PBEsol run on Ta3Ag (Cmmm, no. 65), external pressure of 8 GPa finished: electronic density of states near the Fermi level (within about 0.2 eV) = 0.752 states/eV per atom, average electron speed at the Fermi level = 4.233 10⁵ m/s, Hill-averaged shear modulus GH = 68.92 GPa, VRH Young's modulus = 187.1 GPa, Poisson's ratio (Voigt–Reuss–Hill average) = 0.357, longitudinal wave speed cL in a polycrystal = 4.380 km s⁻¹
OFR2 run on Ti3Ru2Fe (P4/mmm, no. 123), external pressure of 6 GPa finished: electronic density of states near the Fermi level (within about 0.2 eV) = 0.267 states/eV per atom
PBEsol run on V3Co7 (C2/m, no. 12), (100) biaxial strain, ε = +1% finished: electronic density of states near the Fermi level (within about 0.2 eV) = 0.986 states/eV per atom, strain energy Es = 3.216 meV/atom, mean in-plane normal stress in the tension-positive convention = 4.801 GPa
PET-OMat-S (machine-learned potential) run on SiN2 (Pa-3, no. 205), uniaxial [001] strain of +2.4%, laterally clamped finished: strain energy Es = 8.549 meV/atom, uniaxial stress σ (positive in tension) = 14.63 GPa
HSE06 run on Bi2SO5 (P1, no. 1) finished: atomic volume = 14.7 A^3/atom
BEEF-vdW run on VGe (P213, no. 198) finished: atomic volume = 14.5 A^3/atom
SCAN run on o-Ni4B3 finished: electronic density of states near the Fermi level (within about 0.4 eV) = 0.327 states/eV per atom
HLE17 run on CdMg3O4 (Pmm2, no. 25) (remark: doubtful) finished: hole effective mass (harmonic mean over directions) = 2.547 m₀
SCAN+rVV10 run on AgScInAl (Pmmm), +1.5% uniaxial strain along [010] finished: atomic volume = 19.1 A^3/atom
PBEsol run on Hf3Zr2VN6 (P3m1, no. 156) finished: bulk modulus = 275 GPa
SevenNet-l3i5+D3(BJ) (machine-learned potential) run on Cd4ZnSe5 (I-4, no. 82), (001) biaxial strain, ε = -2.4% finished: atomic volume = 27.0 A^3/atom
HSE06 run on Pd6MnNiS8 (P2/m, no. 10), under uniaxial strain of -0.5% in the [100] direction finished: computed E_gap = 0.00 eV